DFT results

Sc2Te3 (scandium(III) telluride) (space group No. 167) was studied in SCAN+rVV10, where its hole mass (harmonic mean over directions) equals 0.151 m_e. A (10-10) surface slab of Sn2Ga3RhY3 (thickness ≈ 12 Å, indices referred to the ordered cell) was studied in SG4, where its work function equals 3.3 eV. The (10-11) surface of Sc2Hf2Co3 (space group R-3m) (11.2 Å film) was studied in WC, where its density of states within about 0.2 eV of the Fermi level equals 0.688 states/eV per atom. Within HSE12, the (101) facet of AlTlPo2 (space group No. 140) (slab thickness = 10.7 Å) is found to have a calculated smallest direct gap of 1.383 eV. Within DFT-PBEsol, the neutral Fe vacancy (site 4 of 4) in PdFe15 (space group No. 221) (Fe-rich case, periodic cell with 32 atoms) is found to have a defect formation energy of 2.2 eV. Within DFT-r2SCAN, the (110) facet of MoW8 (space group No. 139) (slab thickness = 20.0 Å) is found to have a mean distance to the nearest neighbour of 2.712 Å, a distance between the film's outermost nuclei of 17.76 Å and a shortest distance between two atoms of 2.669 Å. The (100) facet of AlPd2Sr2 (space group No. 43) (slab thickness = 7.7 Å) was studied in DFT-r2SCAN, where its surface energy equals 0.9 J/m2. The neutral Pt vacancy in Pt2MoW (space group No. 123) (32-atom supercell, elemental reference states) was studied in DFT-r2SCAN, where its defect formation energy equals 2.9 eV. Within DFT-HSE06, Sn2PbTe3 (space group No. 71) is found to have a calculated band gap of 0.5 eV. A sheet of InGaSe2 (space group P3m1) (2 layers) was studied in r²SCAN+D3(BJ), where its mean distance to the nearest neighbour equals 2.555 Å, its height between the outermost atoms equals 13.34 Å and its mean spacing of the layers equals 8.156 Å. The neutral S vacancy in MgB2S4 (space group No. 87) (56-atom supercell, elemental reference states) was studied in SG4 (remark: doubtful: it includes the strain energy of another functional's geometry), where its defect formation energy equals 3.5 eV. B4C (boron carbide) (space group No. 8) was studied in DFT-HSE06, where its calculated widest gap near the Fermi level equals 3.817 eV and its calculated gap between filled and empty levels equals 3.817 eV. Measurements on B4C (rhombohedral, R-3m) find a band gap of 2.1 eV (298 K, listed as direct).